PdAu₂Ag₅ (space group Pbam, orthorhombic), neutral antisite Au on the Pd sublattice (Au_Pd), 32-atom simulation cell, with respect to the elemental phases by r2SCAN-L (remark: doubtful: it includes the strain energy of another functional's geometry) => formation energy 0.27 eV
Mn₂Co₂SiGe (space group P6̄m2, hexagonal), (112̄0) surface plane, 4.0-Å-thick slab by HSE06 (remark: doubtful: the k-mesh, or the interpolation on it, may be too coarse) => work function 4.48 eV
CrAu8Ag2 (space group P-1) by r²SCAN (remark: not the ground state) => magnetic moment 0.38 μB/atom
NaRuBi₂O₆ (space group P2₁/c, monoclinic), (001) surface plane, 12.0-Å-thick slab by SevenNet-l3i5 (machine-learned potential) (remark: not the ground state) => surface energy 0.56 J/m2
AgSbS₂ (space group Pnma, orthorhombic), (010) surface plane, 9.6-Å-thick slab by GGA-PBEsol => ionization potential 5.41 eV
Zn₂MnPN₄ (space group Fmm2, orthorhombic) by r²SCAN => largest spin moment on one atom 3.470 μB
MgPd₃Cu₂ (space group P3̄m1, trigonal), (101̄0) surface plane, 14.7-Å-thick slab by HSE06 => calculated band gap 0.00 eV
Ti₆CON (space group P4₂nm, tetragonal) by r²SCAN (remark: doubtful: the cell and its end members may not have kept one structure) => energy of mixing from Ti6C2N and Ti6O2N in the P42/mnm structure -25.49 meV/atom
V₈Cr (space group I4/mmm, tetragonal), (100) surface plane, 13.3-Å-thick slab by LDA (remark: doubtful: it includes the strain energy of another functional's geometry) => surface energy 2.87 J/m2
Sr3V2O8 (space group R-3m), Lu substituting for Sr (10-fold site), 1 in 6 by r²SCAN => lattice constant a 5.607 Å, lattice constant c 19.65 Å, mean distance from the doped site to its 10 nearest neighbours 2.637 Å, change in volume per atom -2.436 %
Au₂AgCuIn (space group R3m, rhombohedral) by GGA-PBEsol => formation energy 0.07 eV/atom
Ti₂RuNi₂Al₅ (space group P4/mmm, tetragonal), (110) surface plane, 6.2-Å-thick slab by HSE06 => calculated band gap 0.00 eV
La3Pd, (100) film, about 7 Å thick by HSE12s => calculated band gap 0.00 eV
USn₃ (space group Pm3̄m, cubic), (111) surface plane, 10.5-Å-thick slab by r²SCAN (remark: not the ground state; doubtful) => work function 3.99 eV
Fr₃Bi (space group Fm3̄m, cubic), (110) surface plane, 6.6-Å-thick slab by BEEF-vdW (remark: doubtful: it includes the strain energy of another functional's geometry) => surface energy 0.09 J/m2
VW₂GeSi₅ (space group Fmm2, orthorhombic) by HISS => density of states within about 0.2 eV of the Fermi level 0.249 states/eV per atom